{"compound": "HfTiS4", "space_group": "P21/m", "method": "r2SCAN", "enthalpy of formation [eV atom⁻¹]": -1.56}
{"compound": "Pt2Ge", "space_group": "P63/mmc, hexagonal", "method": "PET-OMat-S (machine-learned potential)", "enthalpy of formation [eV atom⁻¹]": -0.25}
{"compound": "SnSi5", "space_group": "P3m1, trigonal", "method": "PBE", "enthalpy of formation [eV atom⁻¹]": 0.12}
{"compound": "beta-antimony(III,V) oxide", "method": "PBEsol", "enthalpy of formation [eV atom⁻¹]": -1.44, "experiment": "SbO2 (phase not stated): formation enthalpy -113.5 kcal/mol (298 K)"}
{"compound": "51R-carborundum", "method": "MACE-MPA-0 (machine-learned potential)", "enthalpy of formation [eV atom⁻¹]": -0.28, "experiment": "SiC (phase not stated): formation enthalpy -65.3 kJ/mol (298 K, marked uncertain)"}
{"compound": "Sr2TiNbO6", "space_group": "P4/mmm, tetragonal", "method": "PBE", "enthalpy of formation [eV atom⁻¹]": -3.03}
{"compound": "Ca2TiMoO6", "space_group": "Fm-3m", "method": "r2SCAN", "remark": "doubtful: it includes the strain energy of another functional's geometry", "enthalpy of formation [eV atom⁻¹]": -2.97}
{"compound": "PbZnSSe", "space_group": "Amm2, orthorhombic", "method": "PET-OMat-S (machine-learned potential)", "remark": "doubtful: it includes the strain energy of another functional's geometry", "enthalpy of formation [eV atom⁻¹]": -0.34}